Simulation summary

At the r2SCAN+rVV10 level, MoO$_2$Cl$_2$(ads) on clean Ru(10-10) (coverage 1.09 per nm², intact) (remark: at best metastable, as a reacted form is lower in r2SCAN+rVV10) shows a shortest adsorbate–surface Mo–Ru distance of 2.54 angstrom, a shortest adsorbate–surface Cl–Ru distance of 2.49 angstrom, a shortest adsorbate–surface O–Ru distance of 1.97 angstrom, a largest-magnitude change in Mo-Cl bond length on adsorption (signed) of 0.357 angstrom and a largest-magnitude change in Mo-O bond length on adsorption (signed) of 0.253 angstrom.